Relaxed structures from a DFT study of the gas-phase protolysis Ru(MeCp)2 + HCl → Ru(MeCp)Cl + MeCpH; MeCpH: 1-methylcyclopentadiene

They can include metastable forms and fragments. Learned potentials proposed many of the starting structures.

The products' complex (12 C, 1 Cl, 15 H and 1 Ru atoms, singlet), relaxed in ωB97X-D3(BJ):
29
pbc="F F F"
Ru 0.625 0.381 0.01
C -2.283 0.781 -1.579
H -2.362 -0.296 -1.786
H -2.843 1 -0.659
H -2.766 1.319 -2.411
C -0.852 1.207 -1.442
C -0.355 2.244 -0.624
H -0.94 2.839 0.075
C 1.077 2.358 -0.827
H 1.734 3.052 -0.309
C 1.461 1.386 -1.775
H 2.471 1.204 -2.139
C 0.285 0.636 -2.118
H 0.241 -0.192 -2.827
C -1.55 -1.164 1.949
H -1.75 -2.07 2.547
H -2.366 -1.042 1.22
H -1.553 -0.299 2.63
C -0.22 -1.261 1.269
C -0.001 -1.664 -0.067
H -0.763 -1.941 -0.796
C 1.418 -1.56 -0.322
H 1.912 -1.764 -1.272
C 2.017 -1.092 0.872
H 3.089 -0.915 0.975
C 1.092 -1.438 2.028
H 1.221 -2.483 2.376
Cl 0.777 1.534 2.12
H 1.185 -0.76 2.882
